| crystal | space group | system | theory | frequency below which heat is carried in 100 nm grains (50%) [cm-1] | frequency below which heat is carried in 100 nm grains (90%) [cm-1] |
|---|---|---|---|---|---|
| CrHfTaO₆ | P4₂nm, #102 | at 600 K | r²SCAN+U | 89 | 267 |